DFT results

Calculations on tetragonal Rh8Al in I4/mmm, tetragonal with r²SCAN+D3(BJ) (remark: doubtful: it includes the strain energy of another functional's geometry) yield a formation energy per atom of -0.18 eV/atom.

When ZnSiAs2 (I-42d) is measured, the formation enthalpy is -92.9 kJ/mol. Calculations on chalcopyrite ZnSiAs2 in I-42d with HSE06 (remark: doubtful: it includes the strain energy of another functional's geometry) yield a formation energy per atom of -0.29 eV/atom.

Calculations on monoclinic PbBiO2F in P21/m, monoclinic with SevenNet-l3i5 (machine-learned potential) yield a formation energy per atom of -1.58 eV/atom.

With SevenNet-l3i5 (machine-learned potential), we obtain for monoclinic Be2CdSe3 in Cc, monoclinic a formation energy per atom of -0.72 eV/atom.